Simulation summary

trirutile-type lithium hexafluoromolybdate(IV) (space group P4_2/mnm) / HSE / electronic part of the relative permittivity (εel) 2.31 / refractive index n 1.52 / birefringence magnitude 0.027 / electronic zero-frequency reflectivity R(0) 0.042 / electronic dipole polarizability 7.21 Å³ per formula unit